Calculated properties

gaseous W(CO)2(N2)⁻, doublet, anion of: dicarbonyl(dinitrogen)tungsten | ωB97X-D3(BJ) | central atom–ligand distance d(W–C) 1.903 Å | central atom–ligand distance d(W–N) 1.970 Å | θ(C–W–C) 83 ° | θ(C–W–N) 89 °
product complex of the gas-phase silylation WH2Cp2 + SiH4 → WH2(SiH3)Cp + CpH, singlet state | ωB97X-D3(BJ) | length of the W–C bond that is cleaved in the reaction 2.24 Å | Mayer bond order (MBO) of the W–C bond cleaved during the reaction 2.55 | length of the H–Si bond that is cleaved in the reaction 3.14 Å | Mayer bond order (MBO) of the H–Si bond cleaved during the reaction 0.00 | d(W–Si) for the bond formed by the reaction 2.49 Å | Mayer bond order of the W–Si bond formed in the reaction 0.87
copper (Fm3̄m), substitutional-interstitial W-C pair (W on the Cu site), supercell size: 108 sites | r²SCAN | W–C separation in the most stable configuration found 1.90 Å